At the r2SCAN+rVV10 level, the band of the O-H stretch of OH bonded to Ga and In (one mode per cell) at the reacting site before the step O-H* + O-AlMe2* → (O)2AlMe* + CH4 (earlier: AlMe3 monomer binds at O-H and loses Me as CH4) on amorphous InGaZnO$_{4}$ with a surface OH density of 6.9 nm⁻² (cell area 1.2 nm²) (remark: one small patch, and a learned potential made the glass; noisy force constants) shows a longitudinal interatomic force constant (Cartesian IFC) of the bond of 49.9 eV/Å².